First-principles data

r2SCAN gives orthorhombic BiNbO4 (Cmc2_1) (-1% biaxial strain parallel to (001)) a lattice constant a of 3.876 Å, a lattice constant b of 14.95 Å, a lattice constant c of 5.691 Å, a density of 7.370 g/cm³, a mean distance to the nearest neighbour of 2.010 Å and a shortest distance from Bi to its first shell of neighbours of 2.269 Å. Measurements on unstrained BiNbO4 (phase not stated) find a density of 7.297 g/cm³ (from XRD lattice parameters).

LDA gives monoclinic HgIO2Sb (P2_1/m) a hole mass (harmonic mean over directions) of 1.055 m_e.

PBEsol+DMFT gives monoclinic MnPt5 (P2/m) a largest lasting moment of a d shell in the paramagnet of 3.987 μB and a largest instantaneous moment of a d shell of 4.087 μB.

SG4 gives trigonal As3In4N (P3m1) a density of states within about 0.2 eV of the Fermi level of 0.102 states/eV per atom.

rVV10 predicts that trigonal Hf2S2Se4Sn (P3m1) has an elastic constant C13 of 12.72 GPa, an elastic constant C33 of 39.66 GPa, an elastic constant C44 of 9.24 GPa and a Poisson's ratio (Hill average) of 0.254.

PBEsol gives tetragonal LaRh2TiZn (I-4m2) (remark: without LO-TO splitting) a highest zone-center phonon of 251 cm⁻¹.

PBEsol predicts that Mg2STe (R3m) (+4.5% biaxial strain in the (0001) plane) (remark: without LO-TO splitting) has a highest zone-center phonon of 335 cm⁻¹.

rev-vdW-DF2 predicts that orthorhombic Cr2Ni3Pt3 (Fmmm) has a density of states within about 0.4 eV of the Fermi level of 1.257 states/eV per atom, a spin polarisation near the Fermi level of 61.52 % and a largest spin moment on one atom of 2.530 μB.